## ZrCoSiH [P4/nmm]
HSE06 results
calculated VBM–CBM gap: 0.0 eV

## Y2MgMnO6 [P21/c]
r2SCAN+U results
average Bader volume of Y: 12.0 Å³
average Bader volume of Mg: 4.3 Å³
average Bader volume of Mn: 6.5 Å³
average Bader volume of O: 12.3 Å³

## Sc2TiAl3 [P63/mmc]
r²SCAN results
electron occupation of the 3d subshell per scandium atom: 1.8
band center ε_3d − EF of occupied Sc states: -1.37 eV
electron occupation of the 3d subshell per titanium atom: 2.9
band center ε_3d − EF of occupied Ti states: -1.20 eV
electron occupation of the 3p subshell per aluminum atom: 2.5
band center ε_3p − EF of occupied Al states: -2.78 eV

## Sr₂CeNpS₆ [P2₁/c]
r2SCAN+rVV10 results
average Bader volume of Sr: 19.3 Å³
average Bader volume of Ce: 18.2 Å³
average Bader volume of Np: 18.8 Å³
average Bader volume of S: 31.1 Å³